Formula  Functional  Remark  C-Si distance in the transition state (breaking bond) [Å]  Magnitude of the transition state's imaginary frequency (rigid slab) [cm-1]  Net Bader charge on the adsorbate in the transition state [e]  Zero-point correction to the forward barrier [eV]
SiF2CH3* dissociation to CH3* + SiF2* on TaSi2(10-12)-Si  rev-vdW-DF2  -  2.09  158  -0.43  -0.04
SiHCH2CHCH2(ads) → CH2CHCH2(ads) + SiH(ads) on RhSi(011) with Si termination, MnP structure type, axes b < a < c  rev-vdW-DF2  -  2.56  84  0.00  -0.03
SiCl2CH2CHCH2* → CH2CHCH2* + SiCl2* on Si-terminated IrSi(011) (b < a < c)  rev-vdW-DF2  -  2.45  196  -0.05  -0.01
elementary step cyclo[C(CH2CH3)(SiCl2)CHCHCHCH]* → C5H4Et* + SiCl2* on the NiSi(111) surface terminated by both nickel and silicon  rev-vdW-DF2  a lower path, on which other bonds change too, may exist; a much lower path may exist  2.35  65  -0.53  -0.03
SiI2CH3* → CH3* + SiI2* on Si-terminated PtSi(011) (b < a < c)  rev-vdW-DF2  -  2.19  237  -0.09  -0.06
dissociation step *SiClCH3 → *CH3 + *SiCl on the (100) facet of CoSi terminated by both Co and Si  rev-vdW-DF2  -  2.45  113  0.05  -0.02
the reaction SiBr2CH3* → CH3* + SiBr2* on Si-terminated Mo3Si(110)  rev-vdW-DF2  -  2.31  254  -0.55  -0.03
elementary step cyclo[C(CH2CH3)(SiH2)CHCHCHCH]* → C5H4Et* + SiH2* on the silicon-terminated NiSi2(111) surface  rev-vdW-DF2  -  2.22  265  -1.00  -0.05
the reaction SiF3CH3* → CH3* + SiF3* on Si-terminated hexagonal MoSi2(10-11)  rev-vdW-DF2  -  2.25  373  -0.33  -0.07
formation of adsorbed EtCp and SiH from adsorbed cyclo[C(CH2CH3)(SiH)CHCHCHCH] on CsCl-type RuSi(110) terminated by both ruthenium and silicon  rev-vdW-DF2  -  2.53  111  0.15  -0.05
splitting of Si(CH3)2* into co-products SiCH3* and CH3* on the (0001) face of cobalt  rev-vdW-DF2  -  2.36  157  0.28  -0.03
reaction cyclo[C(CH2CH3)(Si)CHCHCHCH]* → (EtCp)* + Si* on Si-terminated CoSi2(111)  rev-vdW-DF2  -  2.43  142  0.08  -0.05